First-principles data

- Sc0.8Ga0.2O1.5 in contact with GaN: dielectric-dependent PBE0 (remark: a learned potential made the glass) calculated band gap of the dielectric 5.776 eV
- amorphous Ga0.8Zn0.2O1.4 on GaN: dielectric-dependent PBE0 (remark: a learned potential made the glass) calculated band gap of the dielectric 4.640 eV
- Ta0.6Ge0.4O2.3 in contact with GaN: dielectric-dependent PBE0 (remark: a learned potential made the glass) calculated band gap of the dielectric 6.258 eV
- Ga0.7Hf0.3O1.65 in contact with GaN: dielectric-dependent PBE0 (remark: a learned potential made the glass) calculated band gap of the dielectric 5.284 eV
- B0.6Si0.4N1.13 in contact with 3C-SiC: dielectric-dependent PBE0 (remark: a learned potential made the glass; this method failed its lab check) calculated band gap of the dielectric 4.898 eV
- Mg0.7Ta0.3O1.45 in contact with Ge: dielectric-dependent PBE0 (remark: a learned potential made the glass; this method failed its lab check) calculated band gap of the dielectric 6.243 eV
- Ta0.6Ga0.4O2.1 in contact with 4H-SiC: dielectric-dependent PBE0 (remark: a learned potential made the glass) calculated band gap of the dielectric 6.058 eV
- Si0.6Nb0.4O2.2 in contact with 4H-SiC: dielectric-dependent PBE0 (remark: a learned potential made the glass) calculated band gap of the dielectric 6.666 eV
- Be0.9Er0.1O1.05 in contact with Ge: dielectric-dependent PBE0 (remark: a learned potential made the glass; this method failed its lab check; 4f levels left out) calculated band gap of the dielectric 7.703 eV
- Hf0.9Sc0.1O1.95 in contact with 1L-MoS2: dielectric-dependent PBE0 (remark: a learned potential made the glass; this method failed its lab check) calculated band gap of the dielectric 6.061 eV
- SrO in contact with Ge: dielectric-dependent PBE0 (remark: a learned potential made the glass; this method failed its lab check) calculated band gap of the dielectric 4.125 eV
- La0.8Al0.2O1.29N0.14 in contact with Si3Ge: dielectric-dependent PBE0 (remark: a learned potential made the glass; this method failed its lab check) calculated band gap of the dielectric 4.173 eV